First-principles data

At the AM05 level, Zr2Nb2Ta4Si3Ge (No. 107) (remark: doubtful: it includes the strain energy of another functional's geometry) shows a formation energy referenced to the P4mm phases of ZrNbTa2Ge2 and ZrNbTa2Si2 of -3.519 meV atom⁻¹.